Calculated properties

ferrite (Fe) by r2SCAN → net magnetic moment μ 2.7 μB per atom [measured: saturation moment per atom = 2.22 μB (bulk)]
Mn2Fe5NiB4 (Pm) by LDA (remark: doubtful) → net magnetic moment μ 0.5 μB per atom
CrTiNbN₃ (P3m1), (0001)-plane biaxial strain: -2% by PBEsol → net magnetic moment μ 0.4 μB per atom
RuCoSnAl (P4mm), (001)-plane biaxial strain: +2%, cell clamped out of plane by PBEsol → net magnetic moment μ 0.1 μB per atom